Calculated properties

* Nb1 Sc2 Zn1 [P4/mmm]: PBEsol N(E) within ~0.2 eV of EF 0.930 states/eV per atom, mean Fermi speed 2.744 10⁵ m/s, shear modulus (VRH average) 43.81 GPa, VRH Young's modulus 113.5 GPa, second-order elastic constant C11 145.3 GPa, second-order elastic constant C12 47.45 GPa
* MgCd2InPd6Si2 [R3m]: PET-OMat-S (machine-learned potential) bulk modulus B0 122 GPa
* Sc3Co2Ga [P4/mmm]: PBEsol second-order elastic constant C13 81.67 GPa, second-order elastic constant C33 137.3 GPa, second-order elastic constant C44 60.53 GPa, max. atomic spin moment ms 0.516 Bohr magnetons, Poisson's ratio νH in the Hill approximation 0.290, longitudinal wave velocity of the polycrystalline aggregate 5.597 km/s
* VSeTe [C2/m]: PBEsol average volume per atom 22.2 Å³/atom